Ti4SnSbN2 [P-6m2] / DFT-r2SCAN / C11: 227 GPa / C12: 139 GPa / C13: 92.0 GPa / C33: 253 GPa / C44: 88.9 GPa
YRh6Ga5 [Cmmm] / DFT-r2SCAN / C44: 71.1 GPa / C55: 74.6 GPa / C66: 82.7 GPa
Ba3AuZn [P21/m] / DFT-r2SCAN / C44: 9.2 GPa / C55: 9.7 GPa / C66: 7.3 GPa / C15: 2.5 GPa / C25: 1.4 GPa / C35: -2.8 GPa
beta-aluminium titanate [Cmcm] / DFT-r2SCAN / C44: 108 GPa / C55: 142 GPa / C66: 77.3 GPa
Cs2In2(Te4O10)(TeO3)2 [P-1] / DFT-r2SCAN / C45: 5.3 GPa / C46: -0.4 GPa / C56: 0.3 GPa
Ca2Ni4AsP3 [P-4m2] / DFT-r2SCAN / C11: 181 GPa / C12: 83.3 GPa / C13: 97.0 GPa / C33: 202 GPa / C44: 62.2 GPa / C66: 44.3 GPa
Sr2NiRuGa6 [C2/m] / DFT-r2SCAN / C11: 120 GPa / C12: 50.2 GPa / C13: 62.2 GPa / C22: 113 GPa / C23: 67.9 GPa / C33: 133 GPa
Ta5Ru6Ge [Immm] / DFT-r2SCAN / C11: 388 GPa / C12: 189 GPa / C13: 223 GPa / C22: 400 GPa / C23: 209 GPa / C33: 377 GPa
C5H8N4O6 [P-1] / r2SCAN+rVV10 / C24: 14.4 GPa / C25: 2.0 GPa / C26: -6.5 GPa / C34: 14.7 GPa / C35: 9.7 GPa / C36: 0.6 GPa
C18H26K2N2O4S4 [P-1] / r2SCAN+rVV10 / C11: 25.3 GPa / C12: 12.7 GPa / C13: 6.9 GPa / C22: 30.1 GPa / C23: 11.8 GPa / C33: 40.5 GPa
Mg4RhCu [I422] / DFT-r2SCAN / C11: 101 GPa / C12: 62.9 GPa / C13: 40.3 GPa / C33: 124 GPa / C44: 37.9 GPa / C66: 54.6 GPa
švenekite (calcium dihydrogen arsenate) / DFT-r2SCAN / C11: 93.5 GPa / C12: 27.8 GPa / C13: 40.1 GPa / C22: 72.0 GPa / C23: 29.5 GPa / C33: 73.2 GPa
ScRhPdGa [I-4m2] / DFT-r2SCAN / C11: 210 GPa / C12: 144 GPa / C13: 133 GPa / C33: 208 GPa / C44: 78.6 GPa / C66: 107 GPa
Sc5Mg4Al [P4/mmm] / DFT-r2SCAN / C11: 74.5 GPa / C12: 44.1 GPa / C13: 50.7 GPa / C33: 67.0 GPa / C44: 67.4 GPa / C66: 58.9 GPa
Er3Ga5O12 [Ia-3d] / DFT-r2SCAN / C11: 297 GPa / C12: 125 GPa / C44: 97.7 GPa
AgMg2GeSe4 [I-42m] / r2SCAN+rVV10 / C11: 62.7 GPa / C12: 46.5 GPa / C13: 45.0 GPa / C33: 51.4 GPa / C44: 9.4 GPa / C66: 9.6 GPa
hexagonal BaBr2 [P-62m] / r2SCAN+rVV10 / C11: 53.2 GPa / C12: 27.3 GPa / C13: 23.8 GPa / C33: 45.6 GPa / C44: 17.4 GPa
YRuPdGe2 [I-4m2] / DFT-r2SCAN / C11: 214 GPa / C12: 109 GPa / C13: 97.5 GPa / C33: 219 GPa / C44: 68.1 GPa / C66: 96.5 GPa
Ca3Mg7Al2 [R-3m] / DFT-r2SCAN / C11: 53.8 GPa / C12: 29.3 GPa / C13: 19.5 GPa / C33: 80.4 GPa / C44: 27.8 GPa / C14: 5.7 GPa
La2Cu4Zn5 [Fmmm] / DFT-r2SCAN / C44: 44.9 GPa / C55: 48.7 GPa / C66: 36.3 GPa
MgCoSn [Pnma] / DFT-r2SCAN / C11: 143 GPa / C12: 54.2 GPa / C13: 59.6 GPa / C22: 127 GPa / C23: 21.9 GPa / C33: 117 GPa
Cr4InGaN2 [P-6m2] / DFT-r2SCAN / C11: 259 GPa / C12: 74.9 GPa / C13: 73.7 GPa / C33: 276 GPa / C44: 105 GPa
Au2Al2Se3S [C2] / DFT-r2SCAN / C46: 11.3 GPa
Ba2MgGa3Al4 [P-4m2] / DFT-r2SCAN / C11: 91.7 GPa / C12: 27.8 GPa / C13: 32.3 GPa / C33: 93.8 GPa / C44: 48.4 GPa / C66: 41.3 GPa
VMnNi2 [I4/mmm] / DFT-r2SCAN / C11: 212 GPa / C12: 139 GPa / C13: 139 GPa / C33: 293 GPa / C44: 141 GPa / C66: 133 GPa
Nd2NiMnO6 [P21/c] / r2SCAN+U / C46: -0.4 GPa
HoNiGa2 [Cmcm] / DFT-r2SCAN / C11: 191 GPa / C12: 79.0 GPa / C13: 104 GPa / C22: 149 GPa / C23: 47.0 GPa / C33: 175 GPa
Ag3Sc(AsO4)2 [C2/m] / DFT-r2SCAN / C44: 13.6 GPa / C55: 22.6 GPa / C66: 20.1 GPa / C15: 9.0 GPa / C25: 8.1 GPa / C35: -0.2 GPa
C2H14B2N2 [P21/c] / r2SCAN+rVV10 / C44: 3.1 GPa / C55: 4.8 GPa / C66: 8.6 GPa / C15: 2.5 GPa / C25: 2.5 GPa / C35: 0.4 GPa
ScZrPtCu [F-43m] / DFT-r2SCAN / C11: 181 GPa / C12: 115 GPa / C44: 36.5 GPa
Ba2TaO3N [Cmcm] / DFT-r2SCAN / C11: 187 GPa / C12: 71.1 GPa / C13: 67.2 GPa / C22: 226 GPa / C23: 62.5 GPa / C33: 246 GPa
stannous fluoroborate [C2/m] / r2SCAN+rVV10 / C44: 7.6 GPa / C55: 26.8 GPa / C66: 6.8 GPa / C15: -5.5 GPa / C25: -7.3 GPa / C35: 0.9 GPa